Formula & Symmetry & Case & Method & Remark & Result \\
\hline
hexagonal GaZnTi & #194 & - & r2SCAN & - & calculated energy gap 0.0 eV \\
CaRhP & P213 & - & PBEsol & - & formation enthalpy -1.1 eV per atom \\
CoMn₂O₆ & - & iron dopant on a manganese site in a sheet, 1 of 8 replaced & HSE06 & - & cell spin magnetic moment 27 μ_B; largest atomic spin magnetic moment 2.929 μ_B \\
Y6Zn5Al & Cmmm & (010) surface, 22.5 Å film & r2SCAN & - & average nearest-neighbour interatomic distance 3.059 angstrom; extent of the slab's atomic coordinates along the surface normal 20.19 angstrom; min. internuclear distance 3.016 angstrom \\
zinc-blende BeS & F-43m & Br substituting for S, 3.7% Br & PBE0 & doubtful & cell spin magnetic moment 0.000 μ_B; largest atomic spin magnetic moment 0.000 μ_B \\
triclinic Ga₂InBNP₃ & #1 & - & PBEsol & doubtful & static k value 17 \\
tetragonal Sn₂Pb₂SSe₃ & #99 & - & HSE06 & - & calculated largest eigenvalue gap in the neighborhood of the Fermi level 0.448 eV; calculated energy gap between occupied and unoccupied states 0.448 eV \\
monoclinic Ge₇Si₃C₄ & #8 & neutral germanium-site vacancy (site 5 of 7), 42-atom supercell, elemental reference states & r2SCAN & - & formation enthalpy -0.9 eV \\
orthorhombic IrCa₂O₄ & #65 & neutral iridium-on-calcium antisite defect, 28-atom supercell, elemental reference states & SevenNet-0 (machine-learned potential) & - & formation enthalpy 6.3 eV \\
AgInTe2 & I-42d & P substituting for In, 1 in 8 & PBEsol & - & substitution energy 2.1 eV \\
tetragonal AuNi₂Zr₂ & #127 & tungsten dopant on a zirconium site, 1 of 12 replaced & PBEsol & - & substitution energy 2.0 eV \\
monoclinic B₄Si₄Ge₄As₃P & #3 & - & r2SCAN & doubtful: the gap is so narrow that the bands may be inverted & electron effective mass 0.32 m_e \\
orthorhombic CrCoMgS₄ & #74 & niobium dopant on a chromium site, 1 of 4 replaced & r2SCAN+rVV10 & - & substitution energy 0.6 eV \\
orthorhombic Al₂Cu₂NbTa & #38 & neutral aluminum-on-copper antisite defect (site 2 of 3), cell size N_atoms = 36 & r2SCAN & - & average DOS within approximately ±0.4 eV of the Fermi level 0.534 states/eV per atom \\
cubic PdPt₇ & #225 & gold dopant on a platinum site (next to 12 Pt), 1 of 28 replaced & SevenNet-l3i5 (machine-learned potential) & - & substitution energy 0.3 eV \\
tetragonal BiInAu₄Sb₂ & #139 & neutral antimony-site vacancy, 32-atom supercell, elemental reference states & PBEsol & - & formation enthalpy 1.2 eV \\
trigonal Mo₂Ta₂S₇Te & #156 & - & HSE06+D3(BJ) & - & average DOS within approximately ±0.4 eV of the Fermi level 0.306 states/eV per atom \\
NiRu₂Mo & - & slab cut parallel to the (100) plane, ~8 Å thick ({11-20} of the parent hexagonal lattice), outermost Ni replaced by Pt & HSEsol & - & E_vac − E_F 4.7 eV \\
monoclinic MoW₃Ge₂Si₆ & #12 & - & HSE06 & - & average DOS within approximately ±0.4 eV of the Fermi level 0.076 states/eV per atom; Voigt–Reuss–Hill shear modulus 200.7 GPa; isotropic Young's modulus in the Voigt–Reuss–Hill (VRH) scheme 465.2 GPa; Hill-averaged Poisson ratio 0.159 \\
Rh7Pt5 & C2/m & Fe substituting for Rh (next to 5 Pt and 7 Rh), 1 in 21 & PBEsol & - & substitution energy -0.5 eV \\
monoclinic Zn₃Mg₂Se₃Te₂ & #8 & neutral zinc-site vacancy (site 3 of 3), cell size N_atoms = 30 & PBEsol+D3(BJ) & doubtful & cell spin magnetic moment 0.478 μ_B; largest atomic spin magnetic moment 0.133 μ_B \\
trigonal Al₃AgTi₂ & #156 & (112̄0) face, 7.3-Å-thick slab & HSE12s & - & average DOS within approximately ±0.2 eV of the Fermi level 0.525 states/eV per atom \\
rhombohedral AlInPAs & #160 & neutral aluminum-on-arsenic antisite defect (next to 3 Al and 1 In), 32-atom supercell, elemental reference states & AM05 & doubtful: it includes the strain energy of another functional's geometry & formation enthalpy 3.1 eV \\
tetragonal CuBaSi & #129 & neutral hydrogen in an interstitial position, cell size N_atoms = 24 & r2SCAN & - & average DOS within approximately ±0.4 eV of the Fermi level 0.500 states/eV per atom \\
tetragonal Cr₂As & #129 & (001) face, 6.2-Å-thick slab & LDA & - & total magnetic moment per atom 0.3 μB per atom \\
trigonal Al₃Cu₄PtCo₂ & #156 & - & r2SCAN+rVV10 & - & average DOS within approximately ±0.4 eV of the Fermi level 0.471 states/eV per atom; spin polarization P close to the Fermi level -23.97 %; largest atomic spin magnetic moment 1.830 μ_B \\
orthorhombic Pd₂Pt₅Y & #55 & nickel dopant on a palladium site, 1 of 8 replaced & PBEsol & - & substitution energy 0.4 eV \\
cubic PbF₃ & #225 & (001) face, 18.0-Å-thick slab & r2SCAN+rVV10+SOC & - & E_vac − E_VBM 8.4 eV \\
Bi₃SbS₆ & - & slab cut parallel to the (110) plane, film thickness ~8 Å, plane indexed on the ordered lattice, Se replacing the outermost S atoms & HSEsol & - & E_vac − E_VBM 5.6 eV \\
orthorhombic Fe₂NbZrAsP & #31 & - & LDA & - & average DOS within approximately ±0.4 eV of the Fermi level 0.719 states/eV per atom \\
cubic Mn₂Ti & #227 & neutral manganese-site vacancy, supercell size: 24 atoms, chemical potential limit: Mn-rich & PBEsol & - & formation enthalpy 2.3 eV \\
CaSn2Te3 & Immm & (100) surface, 11.2 Å film & PBEsol & - & E_vac − E_VBM 4.1 eV \\